Computed values

* AcPrN₂ in #186: r2SCAN formation energy -1.30 eV atom⁻¹